Calculated properties

crystal & system & theory & remark & result \\
\hline
bilayer of MoSiGeN4 (N-Si-N-Mo-N-Ge-N from the bottom) midway between AbBcBbA BaAcAaB and AbBcBbA CbBaBbC stacking & sites lettered from the bottom, anions in capitals & r2SCAN+rVV10 & not checked against measurements & stacking energy relative to AbBcBbA BaAcAaB 37.22 meV per unit cell; interlayer spacing d (between the facing atomic planes) 3.023 Å; electrostatic potential of the top vacuum region relative to the bottom one -1061.7 mV \\
bilayer of WSiGeN4 (N-Si-N-W-N-Ge-N from the bottom) on WSiGeN4 (N-Ge-N-W-N-Si-N from the bottom) in AbBcBbA AcCbCcA stacking & sites lettered from the bottom, anions in capitals & optB86b-vdW & not checked against measurements & stacking energy relative to AbBcBbA BaAcAaB 87.81 meV per unit cell; interlayer spacing d (between the facing atomic planes) 3.476 Å \\